Simulation summary

| crystal | system | functional | remark | result |
|---|---|---|---|---|
| amorphous InGaZnO_x (In/Ga/Zn molar ratio 1/1/2) | In atom (neighbours O at 2.05, 2.09, 2.14 and 2.21 Å; nearest metal In at 3.06 Å; 2.27 Å from the defect) at an O vacancy (charge +1; the missing O was bonded to 2 In and 2 Zn; nearest metals Zn at 2.0 Å, In at 2.1 Å, In at 2.3 Å, Zn at 2.5 Å and In at 3.2 Å) | LAK on r²SCAN geometries | not checked against measurements; a learned potential made the glass; the isotropic part lacks core polarization; this form is never the stable one in HSE06 | isotropic ¹¹⁵In hyperfine coupling 613 MHz; principal ¹¹⁵In hyperfine value (smallest in size) 594 MHz; principal ¹¹⁵In hyperfine value (middle in size) 599 MHz; principal ¹¹⁵In hyperfine value (largest in size) 646 MHz |
| Cu₂O(100) with 5.6 bridging OH/nm² (model of native copper oxide) | reaction Hf(NMe2)4 → Hf(NMe2)3* + NMe2* (Hf(NMe2)4 = tetrakis(dimethylamido)hafnium) at a full inhibitor layer of acetylacetone (enol) (bound by Hacac + OH* → C5H7O2* + H2O; 2.8 per nm²), surface cell area 1.43 nm² | HSE06-D3(BJ)//r²SCAN+rVV10 | not checked against measurements; in the adsorbed product the ligand only bridges to the surface | reaction energy (from the separated reactants to the adsorbed products) 2.41 eV |
| isolated neutral H–Kr diatomic system | zero of energy at infinitely separated atoms, lowest electronic state obtained | scalar-relativistic MP2 | not checked against measurements | interaction energy (2 Å apart) 0.552 eV; interaction energy (2.2 Å apart) 0.310 eV; interaction energy (2.4 Å apart) 0.167 eV; interaction energy (2.6 Å apart) 0.085 eV |
| amorphous SiO2 with 4.1 OH per nm² | reaction O-H* + RuCpEt(CO)2 → O-RuEt(CO)2* + CpH (RuCpEt(CO)2 = dicarbonyl(cyclopentadienyl)(ethyl)ruthenium), 1.45 nm² cell | ωB97M-V//r²SCAN+rVV10 | r2SCAN+rVV10 missed its lab check on barriers; one patch of a glass that a learned potential made; the adsorbed and transition states count from slightly different forms of the surface; the reference surface relaxed to a lower form; the slab has a lower form | activation barrier (from the adsorbed state) 1.61 eV |